Relaxed structures from a DFT study of a recoiling C atom in SiC (P63mc); 4H polytype, on one of the polytype's inequivalent sites, bonded to 4 Si, 192-atom cell at 0 K, 69° from pointing at a bonded neighbour, on a line that passes 0.1 Å from the Si atom 3.1 Å ahead

They can include metastable forms, forms that only their symmetry keeps from distorting, and reference structures, such as a clean host or a free molecule. Many lattices were held, and may come from another functional. Learned potentials proposed many of the starting structures, and made any amorphous part.

A supercell after a recoil (96 C and 96 Si atoms), relaxed in r2SCAN:
192
Lattice="-9.2314 0 10.075 9.2314 0 10.075 9.2314 10.6595 0" pbc="T T T"
Si 0.005 0.004 0.123
C 0.006 0.003 2.01
C 1.539 2.663 2.008
C 3.075 5.329 2.009
C 6.155 5.329 2.015
C 7.696 7.997 2.011
Si 0.001 1.779 2.642
Si 3.077 1.76 2.627
Si 1.54 4.437 2.64
Si 4.612 4.439 2.64
Si 6.159 7.107 2.645
Si 7.705 9.772 2.644
Si 10.789 9.786 2.628
C 3.075 1.607 4.529
C -0.007 1.783 4.538
C 1.55 4.415 4.535
C 4.599 4.415 4.535
C 7.698 4.452 4.538
C 3.075 7.103 4.538
C 6.159 7.105 4.538
C 9.253 7.14 4.536
C 4.622 9.774 4.532
C 7.729 9.773 4.536
C 10.922 9.864 4.529
C 3.076 0.007 4.932
Si -3.065 0.003 5.156
Si 0.045 0.017 5.162
Si 1.547 2.623 5.163
Si 4.604 2.624 5.162
Si -1.541 2.672 5.164
Si 0.002 5.323 5.161
Si 3.075 5.322 5.162
Si 6.15 5.323 5.16
Si 9.238 5.346 5.162
Si 4.617 7.995 5.156
Si 7.703 8 5.163
Si 10.805 8.032 5.163
Si 3.076 0.007 6.78
C -6.157 0.001 7.042
C -3.101 0.001 7.041
C 3.074 5.338 7.05
C 9.22 5.316 7.048
C -0.011 5.355 7.048
C 6.165 5.356 7.047
C 1.537 7.999 7.046
C 4.614 7.999 7.044
C -0.072 0.005 7.05
C 6.222 0.005 7.053
C -1.542 2.668 7.051
C 1.501 2.733 7.053
C 4.65 2.735 7.053
C 7.698 2.669 7.052
C 10.734 7.936 7.053
C 7.695 8.003 7.05
Si -4.625 0.888 7.67
Si -1.58 0.888 7.677
Si 7.731 0.889 7.679
Si 1.367 0.991 7.727
Si 4.783 0.993 7.729
Si -3.077 3.548 7.678
Si 9.23 3.55 7.679
Si -0.022 3.594 7.681
Si 3.075 3.566 7.687
Si 6.176 3.594 7.68
Si -1.543 6.23 7.68
Si 1.536 6.226 7.679
Si 4.616 6.225 7.677
Si 7.698 6.23 7.68
Si 10.749 6.185 7.68
Si 12.308 8.693 7.728
Si 3.076 8.885 7.672
Si 6.151 8.886 7.676
Si 9.228 8.887 7.685
C -7.693 0.891 9.565
C -4.616 0.889 9.563
C -1.545 0.892 9.575
C 1.518 0.904 9.603
C 4.637 0.905 9.606
C 7.701 0.893 9.576
C -3.078 3.553 9.574
C -0.005 3.564 9.578
C 3.076 3.556 9.582
C 6.161 3.564 9.578
C 9.233 3.556 9.575
C -1.54 6.223 9.576
C 1.537 6.223 9.575
C 4.616 6.221 9.573
C 7.697 6.224 9.576
C 10.767 6.215 9.577
C 13.85 6.211 9.577
C 0 8.888 9.573
C 3.076 8.883 9.564
C 6.155 8.885 9.572
C 9.234 8.889 9.58
C 12.309 8.863 9.604
C 15.385 8.887 9.581
Si -6.154 0.003 10.176
Si -3.082 0.003 10.196
Si -0.013 0.004 10.213
Si 3.077 0.004 10.177
Si 6.168 0.004 10.213
Si -4.617 2.664 10.194
Si -1.541 2.669 10.2
Si 1.532 2.68 10.213
Si 4.622 2.683 10.213
Si 7.696 2.67 10.2
Si 10.77 2.665 10.195
Si -3.075 5.329 10.202
Si -0.002 5.339 10.202
Si 3.076 5.337 10.199
Si 6.157 5.34 10.202
Si 9.231 5.33 10.202
Si 12.308 5.328 10.197
Si -1.537 7.999 10.199
Si 1.539 8 10.195
Si 4.614 7.999 10.193
Si 7.694 8 10.199
Si 10.763 7.989 10.212
Si 13.855 7.987 10.211
C -6.154 0.004 12.047
C -3.081 0.004 12.084
C -0.007 0.001 12.096
C 3.076 0.003 12.075
C 6.164 0.002 12.096
C -4.617 2.664 12.082
C -1.538 2.668 12.089
C 1.536 2.673 12.096
C 4.618 2.675 12.096
C 7.695 2.669 12.089
C 0.001 5.337 12.091
C 3.076 5.337 12.088
C 6.155 5.339 12.091
C 9.232 5.329 12.09
C 1.54 8.002 12.083
C 4.613 8.003 12.082
C 7.693 7.998 12.086
C 10.765 7.992 12.094
C 13.851 7.992 12.094
Si -3.078 1.78 12.717
Si -0.002 1.78 12.722
Si 3.077 1.781 12.716
Si 6.157 1.782 12.721
Si -1.537 4.445 12.719
Si 1.538 4.449 12.723
Si 7.692 4.446 12.719
Si 4.616 4.453 12.722
Si 0.005 7.117 12.717
Si 3.077 7.114 12.716
Si 6.15 7.12 12.716
Si 9.228 7.106 12.721
Si 12.308 7.105 12.719
Si 4.598 9.786 12.702
Si 7.683 9.774 12.719
Si 10.768 9.773 12.715
Si 13.849 9.774 12.713
C -3.072 1.786 14.613
C -0.002 1.779 14.614
C 3.076 1.78 14.61
C 6.156 1.782 14.614
C 1.538 4.447 14.616
C 4.615 4.45 14.615
C 7.687 4.452 14.613
C 3.076 7.107 14.613
C 6.133 7.142 14.611
C 9.227 7.104 14.614
C 7.656 9.777 14.612
C 10.762 9.772 14.608
C 4.463 9.864 14.604
Si -3.123 0.018 15.238
Si -0.014 0.002 15.233
Si 3.076 0.001 15.231
Si -1.535 2.672 15.24
Si 1.537 2.668 15.235
Si 4.615 2.669 15.234
Si 3.076 5.333 15.24
Si 6.147 5.347 15.236
Si 4.579 8.031 15.238
Si 7.683 8.002 15.238
Si 10.766 7.994 15.234
C 0.02 0.002 17.119
C 1.538 2.666 17.122
C 4.613 2.666 17.121
C 3.075 5.322 17.128
C 6.167 5.315 17.123
C 4.649 7.934 17.128
C 7.692 8.004 17.125
Si 1.544 0.89 17.747
Si 3.076 3.548 17.753
Si 4.635 6.183 17.755
Si 6.156 8.885 17.761
Si 9.234 8.887 17.753
C 3.076 3.551 19.648

A supercell after a recoil (96 C and 96 Si atoms), relaxed in r2SCAN:
192
Lattice="-9.2314 0 10.075 9.2314 0 10.075 9.2314 10.6595 0" pbc="T T T"
Si 9.253 10.652 0.14
C 1.536 2.674 2.008
C 3.072 5.36 2.005
C 6.116 5.354 1.984
C 7.658 7.994 2.007
C 9.224 10.652 2.021
Si -0.005 1.776 2.623
Si 3.065 1.779 2.643
Si 4.596 4.447 2.632
Si 1.539 4.458 2.62
Si 6.079 7.139 2.596
Si 7.686 9.761 2.655
Si 10.748 9.763 2.67
C -0.04 1.763 4.489
C 3.047 1.802 4.52
C 4.595 4.437 4.53
C 7.659 4.438 4.524
C 1.524 4.461 4.507
C 6.107 7.098 4.509
C 10.7 9.748 4.547
C 7.641 9.75 4.531
C 9.214 7.105 4.569
C 3.061 7.075 4.662
C 4.613 9.78 4.674
Si 1.484 2.677 5.065
Si 4.614 2.653 5.128
Si 9.2 5.312 5.142
Si 7.64 7.973 5.14
Si 9.162 10.645 5.113
Si -3.08 0.001 5.227
Si -1.547 2.662 5.157
Si 0.002 5.341 5.153
Si 3.064 5.296 5.205
Si 6.124 5.327 5.155
Si 4.604 7.979 5.225
Si 2.883 0.072 5.278
Si 10.744 8.013 5.292
C 1.445 2.633 6.899
C 6.181 0.005 7.045
C -1.559 2.636 7.04
C 4.659 2.647 7.003
C 7.696 2.643 7.047
C 9.182 5.267 7.017
C 7.572 7.966 7.015
C 9.144 10.636 6.972
C 3.072 5.242 7.086
C 0.009 5.317 7.051
C 6.134 5.319 7.053
C 1.554 7.956 7.107
C 4.582 7.961 7.101
C 6.134 10.649 7.1
C 3.067 10.651 7.098
C 10.588 7.925 7.177
Si 1.533 0.825 7.385
Si 3.031 3.383 7.489
Si -0.035 3.532 7.648
Si 10.726 6.109 7.592
Si 9.053 8.89 7.582
Si -4.631 0.879 7.715
Si -1.56 0.879 7.698
Si 7.705 0.888 7.715
Si -3.084 3.516 7.673
Si 9.229 3.522 7.673
Si 6.179 3.552 7.678
Si -1.523 6.204 7.671
Si 1.557 6.16 7.723
Si 4.593 6.176 7.723
Si 7.67 6.205 7.667
Si 3.069 8.865 7.722
Si 6.099 8.866 7.713
Si 4.708 0.941 7.776
Si 10.809 8.076 9.101
Si 13.824 8.057 9.136
C 2.717 3.11 9.212
Si 3.173 0.202 9.321
C 1.444 0.836 9.396
C -0.148 3.563 9.544
C 10.795 6.236 9.474
C 13.837 6.219 9.483
C 9.179 8.894 9.471
C 15.429 8.93 9.502
C 12.326 9.008 9.548
C -7.681 0.894 9.6
C -4.627 0.891 9.606
C -1.552 0.882 9.601
C 7.736 0.893 9.608
C -3.13 3.563 9.567
C 6.351 3.606 9.564
C 9.301 3.58 9.565
C -1.546 6.227 9.565
C 1.554 6.18 9.629
C 7.716 6.243 9.564
C 4.65 6.261 9.625
C 0.006 8.87 9.6
C 3.073 8.878 9.618
C 6.155 8.891 9.608
C 4.803 1.017 9.666
C 3.579 3.822 9.956
Si 1.281 2.571 10.109
Si -3.092 0.002 10.231
Si -4.641 2.679 10.203
Si -1.624 2.666 10.199
Si 7.802 2.68 10.202
Si 10.798 2.681 10.2
Si -0.025 5.32 10.207
Si -3.104 5.358 10.169
Si 6.206 5.361 10.215
Si 9.269 5.378 10.165
Si 12.311 5.394 10.17
Si -1.56 7.996 10.192
Si 1.534 7.984 10.239
Si 7.712 8.001 10.194
Si 9.233 10.607 10.166
Si 3.074 10.658 10.232
Si 15.432 10.657 10.247
Si 4.944 2.714 10.3
Si 4.626 8.031 10.255
Si 3.124 5.499 10.411
Si 12.302 8.905 11.323
C 1.527 2.644 12.008
C -3.104 0 12.129
C -4.632 2.671 12.087
C -1.565 2.674 12.084
C 7.71 2.682 12.086
C -0.018 5.326 12.093
C 6.164 5.349 12.107
C 9.256 5.368 12.054
C 1.527 7.991 12.125
C 7.713 8.011 12.089
C 3.057 10.658 12.12
C 9.232 10.656 12.089
C 15.39 10.652 12.137
C 4.655 2.668 12.151
C 3.078 5.404 12.248
C 4.608 8.02 12.159
C 10.876 8.075 12.227
C 13.725 8.072 12.23
C 12.305 10.552 12.236
Si 3.078 1.734 12.647
Si -3.094 1.783 12.721
Si -0.02 1.781 12.707
Si 1.526 4.433 12.713
Si -1.573 4.455 12.707
Si 7.717 4.466 12.711
Si -0.02 7.106 12.742
Si 9.287 7.151 12.676
Si 7.68 9.784 12.732
Si 6.188 1.775 12.76
Si 4.629 4.457 12.767
Si 6.156 7.131 12.762
Si 3.067 7.165 12.848
Si 4.576 9.792 12.81
Si 12.299 7.051 12.897
Si 10.703 9.817 12.905
Si 13.901 9.812 12.911
C -3.085 1.777 14.6
C -0.012 1.773 14.609
C 3.064 1.769 14.582
C 6.15 1.768 14.642
C 1.518 4.426 14.602
C 4.623 4.444 14.637
C 7.702 4.446 14.603
C 9.24 7.115 14.589
C 7.667 9.782 14.628
C 3.059 7.146 14.738
C 6.128 7.135 14.664
C 10.732 9.78 14.747
C 4.523 9.814 14.76
Si -1.552 2.661 15.231
Si 1.532 2.654 15.229
Si 4.601 2.656 15.236
Si 3.065 5.321 15.219
Si 6.166 5.331 15.233
Si 7.706 7.995 15.226
Si -3.112 0.02 15.254
Si -0.038 0.011 15.295
Si 3.059 0.015 15.295
Si 10.751 7.979 15.303
Si 4.58 8.037 15.412
C 1.538 2.646 17.121
C 4.599 2.642 17.127
C 3.071 5.292 17.079
C 6.197 5.265 17.101
C 7.785 7.978 17.101
C 9.229 10.655 17.168
C 4.779 7.918 17.284
Si 4.654 6.104 17.676
Si 6.305 8.903 17.688
Si 1.537 0.883 17.784
Si 3.07 3.534 17.756
Si 9.271 8.866 17.784
C 3.079 3.583 19.654

A supercell after a recoil (96 C and 96 Si atoms), relaxed in r2SCAN:
192
Lattice="-9.2314 0 10.075 9.2314 0 10.075 9.2314 10.6595 0" pbc="T T T"
Si 0 0 0.128
C 0.003 0.008 2.008
C 1.53 2.666 2.006
C 3.073 5.329 1.992
C 6.137 5.343 2.003
C 7.685 8.004 2.004
Si -0.027 1.794 2.621
Si 1.526 4.44 2.63
Si 4.607 4.424 2.641
Si 6.174 7.11 2.643
Si 7.709 9.784 2.648
Si 3.056 1.732 2.67
Si 10.798 9.813 2.672
C -0.071 1.82 4.487
C 4.584 4.412 4.523
C 1.523 4.479 4.5
C 7.692 4.457 4.531
C 6.143 7.107 4.522
C 9.259 7.16 4.541
C 7.666 9.781 4.524
C 2.972 1.672 4.567
C 3.08 7.117 4.556
C 4.643 9.774 4.64
C 10.799 9.922 4.564
Si -0.023 0.048 5.117
Si 4.568 2.594 5.134
Si 1.488 2.684 5.102
Si 6.137 5.314 5.149
Si 9.236 5.358 5.149
Si -3.048 0.023 5.207
Si -1.559 2.685 5.151
Si -0.005 5.336 5.152
Si 3.064 5.314 5.165
Si 4.628 7.99 5.201
Si 7.7 8.017 5.153
Si 10.824 8.092 5.157
C 2.277 0.451 5.306
C 6.158 0.003 7.017
Si 1.693 0.86 7.015
C -1.531 2.668 7.042
C 1.54 2.728 6.969
C 7.693 2.672 7.045
C 4.652 2.76 6.998
C 0.001 5.337 7.043
C 3.076 5.346 7.045
C 9.224 5.329 7.035
C 6.163 5.363 7.033
C 7.696 8.007 7.039
C 9.235 10.656 6.99
C -6.148 0.009 7.075
C -3.048 0.015 7.078
C 1.536 7.996 7.067
C 4.619 7.999 7.068
C 10.77 7.993 7.054
Si 4.727 1.045 7.64
Si 3.072 3.558 7.646
Si 10.763 6.197 7.642
Si 9.237 8.907 7.642
Si -4.599 0.893 7.695
Si -1.485 0.896 7.687
Si 7.681 0.894 7.687
Si -3.067 3.542 7.679
Si 0.017 3.542 7.664
Si 9.227 3.55 7.67
Si 6.171 3.595 7.66
Si -1.535 6.218 7.669
Si 1.536 6.218 7.687
Si 4.616 6.221 7.681
Si 7.695 6.235 7.663
Si 3.078 8.886 7.695
Si 6.165 8.892 7.686
Si 12.295 8.85 7.74
Si 3.073 0.215 8.893
C 3.081 3.539 9.548
C 10.737 6.115 9.545
C -7.69 0.881 9.581
C -4.605 0.876 9.58
C -1.5 0.864 9.582
C 1.554 0.852 9.582
C 4.693 0.908 9.554
C 7.683 0.869 9.582
C -3.062 3.511 9.579
C 0.015 3.54 9.564
C 9.212 3.522 9.565
C 6.145 3.561 9.555
C 13.883 6.113 9.551
C -1.531 6.205 9.57
C 1.54 6.218 9.581
C 4.61 6.213 9.569
C 7.684 6.213 9.563
C 12.312 8.544 9.639
C 0.002 8.881 9.579
C 3.077 8.879 9.579
C 6.155 8.879 9.575
C 9.231 8.854 9.551
C 15.39 8.863 9.565
Si 10.66 7.838 10.111
Si 13.956 7.838 10.115
Si -4.615 2.64 10.21
Si -1.512 2.64 10.193
Si 1.561 2.612 10.154
Si 4.612 2.656 10.186
Si 7.666 2.653 10.181
Si 10.762 2.65 10.2
Si -3.042 5.272 10.187
Si 0.012 5.314 10.194
Si 3.076 5.318 10.191
Si 6.143 5.329 10.191
Si 9.191 5.282 10.18
Si 12.309 5.288 10.18
Si -1.521 7.983 10.19
Si 1.542 7.999 10.212
Si 4.613 7.99 10.203
Si 7.678 7.988 10.19
Si 9.297 10.641 10.173
Si 15.372 10.65 10.207
Si 3.086 10.653 10.209
Si 6.173 10.658 10.203
Si 12.297 9.196 11.268
C -3.074 0.01 12.074
C -0.007 0.011 12.095
C 6.167 0.014 12.105
C -4.636 2.655 12.101
C -1.543 2.675 12.084
C 1.537 2.655 12.069
C 4.607 2.662 12.079
C 7.676 2.686 12.061
C -0.001 5.336 12.087
C 3.072 5.333 12.082
C 6.149 5.337 12.08
C 9.234 5.352 12.067
C 1.537 8.018 12.104
C 4.614 7.995 12.074
C 7.698 8.009 12.081
C 10.836 8.075 12.062
C 13.778 8.073 12.06
C 3.091 10.651 12.077
C 12.319 10.609 12.319
Si -3.082 1.772 12.719
Si -0.009 1.794 12.72
Si 3.07 1.792 12.71
Si 6.155 1.803 12.721
Si -1.537 4.449 12.717
Si 1.54 4.439 12.709
Si 4.608 4.449 12.713
Si 7.682 4.455 12.712
Si 0.012 7.12 12.723
Si 3.082 7.121 12.723
Si 6.14 7.116 12.73
Si 9.203 7.117 12.72
Si 7.675 9.79 12.731
Si 12.308 7.043 12.774
Si 4.627 9.769 12.775
Si 13.95 9.848 12.894
Si 10.667 9.855 12.894
C -3.079 1.777 14.604
C -0.003 1.784 14.618
C 3.069 1.784 14.614
C 6.135 1.79 14.616
C 4.611 4.45 14.607
C 1.536 4.451 14.607
C 7.689 4.454 14.603
C 3.087 7.128 14.616
C 6.161 7.089 14.623
C 9.239 7.122 14.601
C 4.738 9.711 14.57
C 7.725 9.785 14.617
C 10.755 9.777 14.715
Si -1.551 2.669 15.23
Si 1.531 2.676 15.238
Si 4.605 2.678 15.237
Si 6.157 5.333 15.227
Si 3.076 5.35 15.223
Si 7.682 8.011 15.227
Si 4.622 8.055 15.219
Si 6.12 10.636 15.199
Si -0.024 0.019 15.28
Si 3.08 0.02 15.278
Si 10.759 7.991 15.273
C 1.538 2.667 17.126
C 4.619 2.666 17.126
C 3.078 5.324 17.116
C 6.163 5.322 17.116
C 4.61 8.003 17.138
C 7.692 8.003 17.122
C -0.005 0.013 17.151
Si 4.624 6.203 17.722
Si 6.145 8.9 17.732
Si 1.538 0.895 17.77
Si 3.079 3.545 17.752
Si 9.226 8.889 17.762
C 3.078 3.526 19.648
